First-principles data

Q: What does r²SCAN+rVV10 give for PZT 50/50 [#107]?
A: The magnetic moment is 0.00 μB per atom.

Task: estimate the r²SCAN+rVV10 result for KCaAs [P63/mmc].
Answer: volume 26.5 Å³ per atom

Q: What does DFT-r2SCAN give for Ni$_{3}$Fe$_{2}$Te$_{2}$O$_{12}$ [#146]?
A: The volume is 10.4 Å³ per atom.

Task: estimate the r²SCAN+U result for Rb$_{2}$Mn$_{5}$O$_{9}$ [#164].
Answer: volume 13.7 Å³ per atom

Q: What does DFT-PBE give for ScCo$_{3}$Si$_{2}$ [#191]?
A: The formation energy is -0.68 eV per atom.

Q: What does r²SCAN+rVV10 give for LiYCdTe$_{3}$ [#160]?
A: The density is 5.35 g/cm³ and the cohesive energy is 3.63 eV/atom.

Task: estimate the DFT-r2SCAN result for CuTaF$_{6}$ [#87].
Answer: volume 16.1 Å³ per atom

Task: estimate the r²SCAN+U result for Li$_{3}$Ni$_{2}$NbO$_{6}$ [#12].
Answer: largest atomic moment 1.69 μB, magnetisation 0.00 T and lead of parallel spins over the best other order -5 meV per magnetic atom

Task: estimate the DFT-r2SCAN result for Gd$_{6}$PtAg$_{2}$ [#189].
Answer: bulk modulus 55 GPa

Q: What does r²SCAN+U+rVV10 give for V2O3(OH) [Pm]?
A: The formation energy is -2.21 eV per atom.

Q: What does DFT-PBE give for WRh$_{3}$ [#194]?
A: The density is 14.26 g/cm³, the energy above competing phases is -199 meV/atom, the cohesive energy is 6.68 eV/atom and the states at Fermi level is 0.83 per eV per atom.

Task: estimate the DFT-r2SCAN result for VCr$_{2}$B$_{2}$ [#136].
Answer: volume 9.1 Å³ per atom